Calculated properties

Calculations on a (100)-oriented AuPd$_8$ surface (I4/mmm, tetragonal) (12.4 Å film) with WC yield a calculated bandgap of 0.00 eV.
With HISS, we obtain for a thin (100)-oriented layer of GdVO$_4$ (gadolinium vanadate) (about 7 Å thick, with Se for the outermost O) an E$_{vac}$ − E$_{CBM}$ of 4.34 eV.
With DFT-LDA, we obtain for Pt4SeS7 (Pm) a calculated bandgap of 0.62 eV.
Calculations on a substitutional Ca impurity at the Mg site in Ni$_4$CeMg (F$\bar{4}$3m, cubic) (1 in 8) with r²SCAN (remark: doubtful: the moment doesn't fit the electron count, so bands are partly filled on this k-mesh) yield a M$_{tot}$ per cell of 0.690 μB and a highest spin moment of any atom of 0.159 μB.
With HSE, we obtain for a (11$\bar{2}$0)-oriented BeK$_2$Rb$_2$As$_2$ surface (R$\bar{3}$m, rhombohedral) (5.7 Å film) a mean nearest-neighbour distance of 2.699 Å, a slab thickness between the outermost nuclei of 3.486 Å and a minimum interatomic distance of 2.071 Å.
Calculations on K2Cu3Se4O12 (P-1) with r²SCAN yield an a of 5.434 Å, a unit-cell edge length b of 7.234 Å and a c-axis lattice parameter of 8.378 Å.
Calculations on the (110) surface plane of VO$_2$ (vanadium dioxide) (Cmcm, orthorhombic) (14.0 Å film) with HSE yield a VBM depth below vacuum of 5.02 eV.
Calculations on the (10-10) surface of YNi2In (P63/mmc) (3.8 Å film) with r²SCAN yield a D(E) averaged from about 0.2 eV below to about 0.2 eV above E$_F$ of 0.701 states/eV per atom.
With r²SCAN, we obtain for the neutral Ge vacancy (5-fold site) in SnAg$_4$Ba$_2$Ge$_3$ (P$\bar{4}$m2, tetragonal) (30-atom cell) a D(E) averaged from about 0.4 eV below to about 0.4 eV above E$_F$ of 0.435 states/eV per atom.
With r²SCAN, we obtain for a neutral P interstitial in CuGe2P3 (Imm2) (30-atom cell) a D(E) averaged from about 0.4 eV below to about 0.4 eV above E$_F$ of 0.130 states/eV per atom.
Calculations on a (001) film of Ta4NbC5 (about 9 Å thick, with Ti for the outermost Ta) with r²SCAN yield a D(E) averaged from about 0.2 eV below to about 0.2 eV above E$_F$ of 0.190 states/eV per atom.
Calculations on a substitutional Sb impurity at the Al site in cubic aluminum nitride (F$\bar{4}$3m, cubic) (1 in 27) with TM (remark: doubtful: it includes the strain energy of another functional's geometry) yield a ΔE$_{sub}$ of 7.06 eV.